Within HSE06 ΔSCF on r²SCAN+rVV10 geometries, a surface N atom (bonded to H and 2 Si; 3.5 Å below the adsorbate-free surface's top heavy atom) beside reacted MoF6 (split into F5Mo (on N) and F (on Si)) on a-Si3N4 with 4.3 NH2/nm² and 4.3 NH/nm² (adsorbate coverage of 0.86 per nm²) (remark: its lab check passed, but had no case like this; one small patch, and a learned potential made the glass; the surface is metastable, as it has a lower form; other products may be lower) is found to have an E_B(N 1s) (adsorbate-free surface E_vac = 0, calibrated to one experimental line) of 401.95 eV and a binding energy offset of the nitrogen 1s photoemission peak from the substrate's own peak of 0.87 eV.